Simulation summary

Ti2Rh (I4/mmm), at 2.5 GPa | DFT (PBEsol) | mean atomic volume 14.7 A^3/atom
CsPbInBr5Cl (P1) | DFT (PBEsol) (remark: doubtful) | b-axis lattice constant 7.372 Å | c-axis lattice parameter 7.697 Å | shortest In–X distance (X in the first shell) 2.539 Å | d_max from In to its first coordination shell 2.690 Å
In4Ga2P5As (P3m1), +3% uniaxial strain along [1-100] | GFN1-xTB (tight binding) | E_strain 5.103 meV per atom | uniaxial normal stress (compression negative) 2.216 GPa
SrCu2S2 (P-3m1) | DFT (PBEsol) | enthalpy of formation -0.97 eV per atom
Ba2Mg4CoPt (Amm2), Amm2 order with 44% unlike pairs | MACE-MPA-0 (machine-learned potential) | relative energy vs. the Amm2 ordering with 67% heteroatomic pairs 2.611 meV per atom
La4Cu4As3P (Imm2), at 1.5 GPa | AM05 | mean density of states in a window of roughly ±0.4 eV centred on EF 0.616 states/eV per atom
FePt3Pd12 (P4/mmm), on the lattice of FePt3Ni12 | DFT (PBEsol) | theoretical energy band gap 0.00 eV
Ag2SiTe3 (Imm2), -1.5% uniaxial strain along [100] | r2SCAN meta-GGA | mean atomic volume 30.3 A^3/atom